{"formula": "trigonal Ga3Al3As3Sb2P", "sg": "#157", "xc": "PBEsol", "energy of formation [eV per atom]": -0.3}